Calculations on the barium bismuth oxide Ba2Bi2O5 (space group P2_1/c) (+2.4% equibiaxial strain in (001), other strain components zero) with BLYP yield a CBM effective mass of 0.58 m0.
With LDA (VWN), we obtain for the gallium aluminum phosphide GaAl2P3 (space group I-4m2) (remark: doubtful) a CBM effective mass of 0.33 m0.
Calculations on the barium zirconium hafnium oxide Ba3ZrHf2O9 (space group P-3m1) with DFT-PBE yield a CBM effective mass of 0.46 m0.
Calculations on cubic PbHfO3 (space group Pm-3m) with DFT-r2SCAN yield a CBM effective mass of 0.29 m0.
With DFT (LDA), we obtain for Sn3N4 (tritin tetranitride) (space group I-43d) (remark: doubtful: the gap is so narrow that the bands may be inverted) a CBM effective mass of 0.13 m0.
With DFT-PBEsol, we obtain for the cadmium zinc gallium oxide CdZn2Ga2O6 (space group R3m) a CBM effective mass of 0.13 m0.
With non-SCC DFTB+LJ (tight binding), we obtain for h-boron nitride (uniaxial strain ∥ [0001]: +2%) a CBM effective mass of 0.59 m0.
Calculations on the tungsten molybdenum oxide WMoO6 (space group P2_1) with optB88-vdW (remark: doubtful) yield a CBM effective mass of 0.48 m0.